1. hexagonal CdZnTe₂ (P6₃mc): GGA-PBE volume per atom 33 Å3/atom
2. rhombohedral InGaPAs (R3m), -0.75% isotropic strain within the (0001) plane: DFT-LDA volume per atom 23 Å3/atom